Simulation summary

| Crystal | Symmetry | Theory | Result |
|---|---|---|---|
| monoclinic AgInSeS | Cc, no. 9 | r2SCAN+rVV10 | In–S nearest-neighbor distance 2.48 Å; Ag–S nearest-neighbor distance 2.50 Å; In–Se nearest-neighbor distance 2.58 Å |
| cubic Ag4(SO4)Te | P2_13, no. 198 | DFT-r2SCAN | S–O nearest-neighbor distance 1.47 Å; Ag–O nearest-neighbor distance 2.39 Å; Ag–Te nearest-neighbor distance 2.78 Å |
| VTe3 | Cmcm | r2SCAN+rVV10 | V–Te nearest-neighbor distance 2.69 Å |
| monoclinic KHICl | Pm, no. 6 | r2SCAN+rVV10 | H–Cl nearest-neighbor distance 1.35 Å; H–I nearest-neighbor distance 2.28 Å; K–Cl nearest-neighbor distance 3.24 Å |
| MnSn2F6 | P-3m1 | r2SCAN+U+rVV10 | Sn–F nearest-neighbor distance 2.11 Å; Mn–F nearest-neighbor distance 2.13 Å |
| rhombohedral Sb4S3 | R-3m, no. 166 | r2SCAN+rVV10 | Sb–S nearest-neighbor distance 2.68 Å; shortest Sb–Sb distance 2.84 Å |
| Sr2CuInO3S | P4/nmm | DFT-r2SCAN | In–O nearest-neighbor distance 2.08 Å; Sr–O nearest-neighbor distance 2.36 Å; Cu–S nearest-neighbor distance 2.43 Å |
| tetragonal Pt2CuZn | I4/mmm, no. 139 | DFT-r2SCAN | Pt–Cu nearest-neighbor distance 2.64 Å; Pt–Zn nearest-neighbor distance 2.64 Å |